Simulation summary

LaPt4Al3 (space group R-3m) (+1.5% biaxial strain in the (11-20) plane) was studied in HSE06, where its lowest optical phonon at the zone centre (negative if imaginary) equals 63.51 cm⁻¹.

AgAsCuO4 (space group #82) (+3% shear strain between [100] and [001]) was studied in SevenNet-0 (machine-learned potential), where its lowest optical phonon at the zone centre (negative if imaginary) equals 20.59 cm⁻¹.

Within HSE06, M-O4TaY (space group #15) (at 3 GPa) is found to have a lowest optical phonon at the zone centre (negative if imaginary) of 121.0 cm⁻¹.

Within PET-MAD-S 1.6 (machine-learned potential), Au2Br2CsF4Rb (space group #8) (on the lattice of CsRbAu2Cl2F4) is found to have a lowest optical phonon at the zone centre (negative if imaginary) of 30.73 cm⁻¹.

yttrium indium nitride (Y3InN) (space group #221) was studied in AM05+U, where its lowest optical phonon at the zone centre (negative if imaginary) equals 113.8 cm⁻¹.

Within LDA, In2Al2AsBi3 (space group P-4m2) is found to have a lowest optical phonon at the zone centre (negative if imaginary) of 20.64 cm⁻¹.

Within HSE06, Cu2O6SiSn (space group #25) (+1.5% shear strain between [100] and [010]) (remark: not the ground state) is found to have a lowest optical phonon at the zone centre (negative if imaginary) of 22.60 cm⁻¹.

MgZn3O4 (space group P-4m2) (on the lattice of CdZn3O4) was studied in PBEsol, where its lowest optical phonon at the zone centre (negative if imaginary) equals 106.1 cm⁻¹.